| crystal | symmetry | functional | result |
|---|---|---|---|
| RbNa2B6O10Cl | P2_12_12_1, No. 19 | r2SCAN shifted to the HSE06 gap | long-wavelength refractive index 1.54; electronic part of the relative permittivity (εel) 2.36; refractive index at 589 nm 1.55; birefringence Δn at long wavelengths 0.015; birefringence at 589 nm 0.015; Abbe coefficient 72 |
| NaLiPdF5 | C2/c, No. 15 | r2SCAN shifted to the HSE06 gap | long-wavelength refractive index 1.68; electronic part of the relative permittivity (εel) 2.83; refractive index at 589 nm 1.79; birefringence Δn at long wavelengths 0.323; birefringence at 589 nm 0.539; direct optical absorption onset E_onset at 1 μm⁻¹ 2.88 eV |
| Bi3AlTe6 | Cmc2_1, No. 36 | r2SCAN shifted to the HSE06 gap with spin–orbit coupling | long-wavelength refractive index 5.23; electronic part of the relative permittivity (εel) 27.4; refractive index at 589 nm 3.43; birefringence Δn at long wavelengths 0.905; birefringence at 589 nm 0.170; direct optical absorption onset E_onset at 1 μm⁻¹ 0.59 eV |
| Rb2ThBr4Cl2 | C2/m, No. 12 | r2SCAN+rVV10 shifted to the HSE06 gap | long-wavelength refractive index 1.76; electronic part of the relative permittivity (εel) 3.11; refractive index at 589 nm 1.80; birefringence Δn at long wavelengths 0.036; birefringence at 589 nm 0.041; Abbe coefficient 33 |
| Cs2Rb2PtO4 | C2/m, No. 12 | r2SCAN shifted to the HSE06 gap | long-wavelength refractive index 2.03; electronic part of the relative permittivity (εel) 4.13; refractive index at 589 nm 2.05; birefringence Δn at long wavelengths 0.372; birefringence at 589 nm 0.589; direct optical absorption onset E_onset at 1 μm⁻¹ 1.48 eV |
| K3La3ZrO8 | R-3m, No. 166 | r2SCAN shifted to the HSE06 gap | long-wavelength refractive index 1.82; electronic part of the relative permittivity (εel) 3.33; refractive index at 589 nm 1.86; birefringence Δn at long wavelengths 0.126; birefringence at 589 nm 0.136; Abbe coefficient 36 |
| Sr3WO6 | P2_1/c, No. 14 | r2SCAN shifted to the HSE06 gap | long-wavelength refractive index 1.98; electronic part of the relative permittivity (εel) 3.93; refractive index at 589 nm 2.03; birefringence Δn at long wavelengths 0.019; birefringence at 589 nm 0.021; Abbe coefficient 28 |
| C9H21O4P | P6_3, No. 173 | r2SCAN+rVV10 shifted to the HSE06 gap | long-wavelength refractive index 1.59; electronic part of the relative permittivity (εel) 2.51; refractive index at 589 nm 1.60; birefringence Δn at long wavelengths 0.017; birefringence at 589 nm 0.018; Abbe coefficient 68 |
| Li4Cu3CrO8 | R-3m | r2SCAN shifted to the HSE06 gap | long-wavelength refractive index 2.69; electronic part of the relative permittivity (εel) 7.23; refractive index at 589 nm 3.59; birefringence Δn at long wavelengths 0.539; birefringence at 589 nm 1.647; direct optical absorption onset E_onset at 1 μm⁻¹ 1.63 eV |
| Cs2Mg3VF12 | C2/m, No. 12 | r2SCAN+U shifted to the HSE06 gap | long-wavelength refractive index 1.48; electronic part of the relative permittivity (εel) 2.18; refractive index at 589 nm 1.49; birefringence Δn at long wavelengths 0.012; birefringence at 589 nm 0.014; Abbe coefficient 56 |
| PbBeSiO4 | Cm, No. 8 | r2SCAN shifted to the HSE06 gap | long-wavelength refractive index 1.87; electronic part of the relative permittivity (εel) 3.51; refractive index at 589 nm 1.91; birefringence Δn at long wavelengths 0.030; birefringence at 589 nm 0.036; Abbe coefficient 35 |
| La3AcO4Cl4 | Pmm2 | r2SCAN shifted to the HSE06 gap | long-wavelength refractive index 1.95; electronic part of the relative permittivity (εel) 3.80; refractive index at 589 nm 1.98; birefringence Δn at long wavelengths 0.028; birefringence at 589 nm 0.029; Abbe coefficient 45 |
| Ni(OH)Cl | R3m | r2SCAN+U+rVV10 shifted to the HSE06 gap | long-wavelength refractive index 1.86; electronic part of the relative permittivity (εel) 3.46; refractive index at 589 nm 1.89; birefringence Δn at long wavelengths 0.011; birefringence at 589 nm 0.014; Abbe coefficient 39 |
| Na4InSbO6 | C2, No. 5 | r2SCAN shifted to the HSE06 gap | long-wavelength refractive index 1.76; electronic part of the relative permittivity (εel) 3.11; refractive index at 589 nm 1.79; birefringence Δn at long wavelengths 0.042; birefringence at 589 nm 0.045; Abbe coefficient 35 |
| C28H22CuN4O6 | P-1 | r2SCAN+rVV10 shifted to the HSE06 gap | long-wavelength refractive index 1.85; electronic part of the relative permittivity (εel) 3.44; refractive index at 589 nm 1.96; birefringence Δn at long wavelengths 0.482; birefringence at 589 nm 0.641; direct optical absorption onset E_onset at 1 μm⁻¹ 2.82 eV |
| xanthiosite (Ni3(AsO4)2) | P2_1/c, No. 14 | r2SCAN+U shifted to the HSE06 gap | long-wavelength refractive index 1.91; electronic part of the relative permittivity (εel) 3.65; refractive index at 589 nm 1.95; birefringence Δn at long wavelengths 0.056; birefringence at 589 nm 0.058; Abbe coefficient 37 |
| CuH8C10O4F6 | P-1 | r2SCAN+rVV10 shifted to the HSE06 gap | long-wavelength refractive index 1.63; electronic part of the relative permittivity (εel) 2.67; refractive index at 589 nm 1.66; birefringence Δn at long wavelengths 0.290; birefringence at 589 nm 0.328; Abbe coefficient 28 |
| LiAc3Cr2O9 | C2, No. 5 | r2SCAN+U shifted to the HSE06 gap | long-wavelength refractive index 2.26; electronic part of the relative permittivity (εel) 5.12; refractive index at 589 nm 2.40; birefringence Δn at long wavelengths 0.141; birefringence at 589 nm 0.260; direct optical absorption onset E_onset at 1 μm⁻¹ 2.65 eV |
| C12H16F4O4 | P-1, No. 2 | r2SCAN+rVV10 shifted to the HSE06 gap | long-wavelength refractive index 1.56; electronic part of the relative permittivity (εel) 2.43; refractive index at 589 nm 1.57; birefringence Δn at long wavelengths 0.091; birefringence at 589 nm 0.096; Abbe coefficient 75 |
| K4Na2BiSb | P-6m2, No. 187 | r2SCAN shifted to the HSE06 gap with spin–orbit coupling | long-wavelength refractive index 2.84; electronic part of the relative permittivity (εel) 8.08; refractive index at 589 nm 3.02; birefringence Δn at long wavelengths 0.231; birefringence at 589 nm 0.126; direct optical absorption onset E_onset at 1 μm⁻¹ 0.64 eV |
| MnP4O12 | P2_1, No. 4 | r2SCAN+U shifted to the HSE06 gap | long-wavelength refractive index 1.71; electronic part of the relative permittivity (εel) 2.94; refractive index at 589 nm 1.77; birefringence Δn at long wavelengths 0.107; birefringence at 589 nm 0.154; direct optical absorption onset E_onset at 1 μm⁻¹ 3.13 eV |
| CaLaBiTe | R3m, No. 160 | r2SCAN+rVV10 shifted to the HSE06 gap | long-wavelength refractive index 3.20; electronic part of the relative permittivity (εel) 10.3; refractive index at 589 nm 3.86; birefringence Δn at long wavelengths 0.095; birefringence at 589 nm 0.156; direct optical absorption onset E_onset at 1 μm⁻¹ 1.38 eV |
| C6H10CdN4O8S2 | P2_1/c, No. 14 | r2SCAN+rVV10 shifted to the HSE06 gap | long-wavelength refractive index 1.67; electronic part of the relative permittivity (εel) 2.79; refractive index at 589 nm 1.69; birefringence Δn at long wavelengths 0.164; birefringence at 589 nm 0.178; Abbe coefficient 45 |
| Ba3V2S8 | R-3m, No. 166 | r2SCAN+rVV10 shifted to the HSE06 gap | long-wavelength refractive index 2.60; electronic part of the relative permittivity (εel) 6.76; refractive index at 589 nm 3.03; birefringence Δn at long wavelengths 0.042; birefringence at 589 nm 0.139; direct optical absorption onset E_onset at 1 μm⁻¹ 2.37 eV |
| NiRhTeO6 | P42nm | r2SCAN+U shifted to the HSE06 gap | long-wavelength refractive index 2.77; electronic part of the relative permittivity (εel) 7.65; refractive index at 589 nm 1.90; birefringence Δn at long wavelengths 0.192; birefringence at 589 nm 0.421; direct optical absorption onset E_onset at 1 μm⁻¹ 1.57 eV |
| CdBO2(OH) | P2_1/c, No. 14 | r2SCAN shifted to the HSE06 gap | long-wavelength refractive index 1.73; electronic part of the relative permittivity (εel) 2.98; refractive index at 589 nm 1.74; birefringence Δn at long wavelengths 0.085; birefringence at 589 nm 0.089; Abbe coefficient 55 |
| Sr3Ga2P4 | C2/c, No. 15 | r2SCAN shifted to the HSE06 gap | long-wavelength refractive index 2.86; electronic part of the relative permittivity (εel) 8.16; refractive index at 589 nm 3.28; birefringence Δn at long wavelengths 0.167; birefringence at 589 nm 0.261; direct optical absorption onset E_onset at 1 μm⁻¹ 2.31 eV |
| NaLi2NpBr8 | P-1 | r2SCAN+rVV10 shifted to the HSE06 gap | long-wavelength refractive index 2.12; electronic part of the relative permittivity (εel) 4.51; refractive index at 589 nm 2.05; birefringence Δn at long wavelengths 0.189; birefringence at 589 nm 0.506; direct optical absorption onset E_onset at 1 μm⁻¹ 1.25 eV |
| Yb(H2SO4)2(HSO4)2 | P-1, No. 2 | r2SCAN+rVV10 shifted to the HSE06 gap | long-wavelength refractive index 1.53; electronic part of the relative permittivity (εel) 2.35; refractive index at 589 nm 1.55; birefringence Δn at long wavelengths 0.065; birefringence at 589 nm 0.069; Abbe coefficient 56 |
| CaAl2As2 | R-3m, No. 166 | r2SCAN shifted to the HSE06 gap | long-wavelength refractive index 3.11; electronic part of the relative permittivity (εel) 9.68; refractive index at 589 nm 3.70; birefringence Δn at long wavelengths 0.068; birefringence at 589 nm 0.410; direct optical absorption onset E_onset at 1 μm⁻¹ 1.99 eV |
| K3Na3MgCl8 | R-3m, No. 166 | r2SCAN+rVV10 shifted to the HSE06 gap | long-wavelength refractive index 1.57; electronic part of the relative permittivity (εel) 2.45; refractive index at 589 nm 1.58; birefringence Δn at long wavelengths 0.007; birefringence at 589 nm 0.007; Abbe coefficient 51 |
| NiRh2F12 | P-1 | r2SCAN+U+rVV10 shifted to the HSE06 gap | long-wavelength refractive index 2.06; electronic part of the relative permittivity (εel) 4.26; refractive index at 589 nm 2.09; birefringence Δn at long wavelengths 0.085; birefringence at 589 nm 0.656; direct optical absorption onset E_onset at 1 μm⁻¹ 1.99 eV |